Simulation summary

With LDA, we obtain for the Rh-Cd-In compound Rh₃Cd₂In [P4/mmm, #123] an atomic volume of 15.7 Å^3/atom.